wurtzite GaN (P63mc), Be on Ga's site next to Zn on Ga's site, net spin 1 μB at charge -1 and 0 μB at charge -2 | DFT (r2SCAN) (remark: the pair isn't bound at some charges; from an extrapolated curve; such values missed their lab check) | lattice relaxation energy in charge state -1, starting from the relaxed structure of charge state -2 0.24 eV | Huang-Rhys parameter for charge state -1, from the relaxed geometry of charge state -2 4.9
α-Al<sub>2</sub>O<sub>3</sub>, rhenium-on-aluminum substitution, spin state with total moment 1 μB for defect charge +3 and 2 μB for defect charge +2 | HISS (remark: such values missed their lab check) | lattice relaxation energy in charge state +3, starting from the relaxed structure of charge state +2 1.23 eV | Huang-Rhys parameter for charge state +3, from the relaxed geometry of charge state +2 15 | effective mode energy in charge state +3, one-dimensional +3/+2 configuration coordinate 74 meV | lattice relaxation energy in charge state +2, starting from the relaxed structure of charge state +3 1.26 eV | Huang-Rhys parameter for charge state +2, from the relaxed geometry of charge state +3 15 | effective mode energy in charge state +2, one-dimensional +3/+2 configuration coordinate 73 meV
c-Si, complex formed by substitutional carbon and substitutional platinum, spin state with total moment 0 μB for defect charge 0 and 1 μB for defect charge -1 | HISS (remark: such values missed their lab check) | lattice relaxation energy in charge state 0, starting from the relaxed structure of charge state -1 0.12 eV | Huang-Rhys parameter for charge state 0, from the relaxed geometry of charge state -1 5.5 | effective mode energy in charge state 0, one-dimensional 0/-1 configuration coordinate 23 meV | lattice relaxation energy in charge state -1, starting from the relaxed structure of charge state 0 0.12 eV | Huang-Rhys parameter for charge state -1, from the relaxed geometry of charge state 0 5.4 | effective mode energy in charge state -1, one-dimensional 0/-1 configuration coordinate 23 meV
wurtzite AlN, oxygen interstitial defect, μ<sub>tot</sub>(q = -1) = 1 μB, μ<sub>tot</sub>(q = -2) = 0 μB, q = -1 in a metastable atomic configuration | HISS (remark: one charge is never the lowest (negative U); such values missed their lab check) | lattice relaxation energy in charge state -1, starting from the relaxed structure of charge state -2 1.17 eV | Huang-Rhys parameter for charge state -1, from the relaxed geometry of charge state -2 24 | effective mode energy in charge state -1, one-dimensional -1/-2 configuration coordinate 45 meV | lattice relaxation energy in charge state -2, starting from the relaxed structure of charge state -1 1.87 eV | Huang-Rhys parameter for charge state -2, from the relaxed geometry of charge state -1 38 | effective mode energy in charge state -2, one-dimensional -1/-2 configuration coordinate 46 meV
cubic Y<sub>2</sub>O<sub>3</sub> (Ia-3, No. 206), nickel-on-yttrium substitution, Y sublattice position coordinated by 6 O atoms, mean separation 2.28 Å, total spin magnetization 1 μB (charge state 0), 2 μB (charge state -1) | DFT (r2SCAN) (remark: such values missed their lab check) | lattice relaxation energy in charge state 0, starting from the relaxed structure of charge state -1 1.00 eV | Huang-Rhys parameter for charge state 0, from the relaxed geometry of charge state -1 23 | effective mode energy in charge state 0, one-dimensional 0/-1 configuration coordinate 38 meV | lattice relaxation energy in charge state -1, starting from the relaxed structure of charge state 0 1.27 eV | Huang-Rhys parameter for charge state -1, from the relaxed geometry of charge state 0 33 | effective mode energy in charge state -1, one-dimensional 0/-1 configuration coordinate 34 meV